Calculated properties

HSE06 gives a sheet of gadolinium lanthanum bromide GdLaBr6 (on the lattice of GdYBr6) a calculated band gap of 5.2 eV. LDA gives Hf5C2N3 (space group I4/mmm) (remark: doubtful: it includes the strain energy of another functional's geometry) a ΔHf of -1.9 eV/atom. HSE06 gives the indium gallium aluminum phosphide In2GaAlP4 (space group P1) (P1 order with 58% unlike pairs) (remark: doubtful: it includes the strain energy of another functional's geometry) a total energy minus that of the Cm configuration in which 46% of pairs are unlike of -10.91 meV per atom. PBEsol gives K2ReCl3Br3 (space group R3m) (+4.5% shear strain between [0001] and [1-100]) a total magnetic moment per atom of 0.3 μ_B/atom. r2SCAN predicts that SrLi2Ga (space group R-3m) has a ΔHf of -0.2 eV/atom. PBEsol predicts that the La-Ce-Al-Sn compound LaCeAl2Sn2 (space group P-6m2) has a total magnetic moment per atom of 0.2 μ_B/atom. r2SCAN predicts that In4GaAlSb6 (space group Pm) has a mean atomic volume of 33 Å^3/atom. LDA predicts that orthorhombic barium titanate (at 10 GPa) has an average ε∞ of 6.721 and a long-wavelength index of refraction (isotropic average) of 2.593. As measured, BaTiO3 (P4mm) at ambient pressure has an electronic permittivity of 5.76 (approximate, square of visible refractive index 2.4). As measured, BaTiO3 (orthorhombic, Amm2) at ambient pressure has a refractive index of 2.395 (at 589 nm, least principal value).